RPBE gives cubic BiPdS(100) (#198) (remark: on (100), C next to Pd, O to S) a dissociative adsorption barrier of gas-phase CO2 (RPBE) of 2.451 eV, a RPBE dissociative adsorption energy of CO2 (adjacent fragments) of 2.22 eV and a RPBE transition-state energy for CO2 dissociation of 2.45 eV.